Calculations on MnFeCoNi (Pmm2) with DFT (PBEsol) yield a lattice constant a of 2.475 Å, a lattice constant b of 3.456 Å, a lattice constant c of 4.937 Å, a density of 8.983 g/cm³, a mean distance to the nearest neighbour of 2.442 Å and a shortest distance from Fe to its first shell of neighbours of 2.429 Å.
With WC, we obtain for HfZr2SiO8 (I-4, no. 82) (remark: doubtful) an electron effective mass of 2.60 electron masses.
Calculations on Tl3AsSe3 (R3m) (+1.5% shear strain between [1-100] and [11-20]) with DFT (PBEsol) yield a calculated smallest direct gap of 0.421 eV. Experimentally, unstrained Tl3AsSe3 (R3m) has a band gap of 1.3 eV.
Calculations on RbNaH2O2 (Pm, no. 6) with MACE-MPA-0 (machine-learned potential) (remark: without LO-TO splitting) yield a highest zone-center phonon of 3721 cm⁻¹.
With DFT (PBEsol), we obtain for TiTaCo6 (P4/mmm, no. 123) (+3.6% uniaxial strain along [100], other dimensions held) a calculated band gap of 0.00 eV.
Calculations on MgZn3O4 (P3m1, no. 156) (-1.6% biaxial strain in the (0001) plane) with DFT (PBEsol) yield a hole mass (harmonic mean over directions) of 0.636 m_e, an energy relative to the unstrained cell of 4.267 meV/atom and a mean in-plane stress, positive in tension of -3.496 GPa.
With EAM (force field), we obtain for NiFe (Pm-3m, no. 221) (remark: doubtful: the cell is unstable against strain in DFT) a bulk modulus of 130 GPa.
Calculations on In4AlPAs4 (Cm, no. 8) (-1% biaxial strain in the (010) plane) with r2SCAN meta-GGA yield a calculated smallest direct gap of 0.755 eV.
Calculations on HfZrSi2O8 (I-4m2) (-1% biaxial strain in the (110) plane) with MACE-MPA-0 (machine-learned potential) yield an energy relative to the unstrained cell of 2.315 meV/atom and a mean in-plane stress, positive in tension of -3.304 GPa.
With MACE-MPA-0 (machine-learned potential), we obtain for NaCl-type indium monoselenide a volume of 26.5 Å³ per atom.
With DFT (PBEsol), we obtain for Hf3NbTi2N6 (C2/m) a formation energy of -1.83 eV per atom.
With PET-OMAD-S (machine-learned potential), we obtain for Nb2Mo4IrPt (Pm, no. 6) a formation energy of -0.22 eV per atom.